First-principles data

Compound  Space group  Case  Functional  Final number of gallium vacancies (V_Ga)  Final number of antimony vacancies (V_Sb)  Number of displaced atoms remaining (interstitial, off-site or antisite)  Number of atoms relocated to another lattice site of their own species  Final PKA displacement [Å]
GaSb  F-43m  recoiling Ga atom, bonded to 4 Sb, 144-atom cell at 0 K, kicked about 3° off [100], 53° from pointing at a bonded neighbour, on a line that passes 2.0 Å from the Sb atom 4.7 Å ahead, one trajectory after a recoil of 14.3 eV  r2SCAN molecular dynamics  1  0.00  1  1  6.0